[PET-MAD-S 1.6 (machine-learned potential)] tetragonal Au4InBiSb2 (space group #139), neutral In-on-Bi antisite defect, 32-atom supercell, elemental reference states: formation energy = -0.58 eV
[DFT-r2SCAN] monoclinic Sc3RhZn8 (space group #8), neutral vacancy on the Sc sublattice (next to 1 Rh, 3 Sc and 12 Zn), 36-atom supercell, elemental reference states: formation energy = 2.18 eV
[r²SCAN-L] inverse trirutile Cr2WO6, neutral vacancy on the Cr sublattice, 36-atom supercell, elemental reference states (remark: not the ground state; doubtful: it includes the strain energy of another functional's geometry): formation energy = 5.63 eV
[r²SCAN+D3(BJ)-ATM] Ba2WInO6 (space group Fm-3m), neutral W interstitial, 30-atom cell, from the pure elements (remark: doubtful: it includes the strain energy of another functional's geometry): formation energy = 8.41 eV
[DFT-r2SCAN] hexagonal ZrCuGa (space group #187), neutral vacancy on the Zr sublattice (site 1 of 2), 36-atom supercell, elemental reference states: formation energy = 3.88 eV
[vdW-DF2] monoclinic Pd3Au8 (space group #12), neutral Au self-interstitial, 33-atom supercell, Au-rich conditions (remark: doubtful: it includes the strain energy of another functional's geometry): formation energy = 7.01 eV
[DFT-r2SCAN] LaIrZn (space group Pnma), neutral La vacancy, 24-atom cell, from the pure elements: formation energy = 3.91 eV
[DFT-r2SCAN] tetragonal PtPd6Au (space group #123), neutral vacancy on the Pd sublattice (next to 2 Au, 8 Pd and 2 Pt), 32-atom supercell, elemental reference states: formation energy = 1.10 eV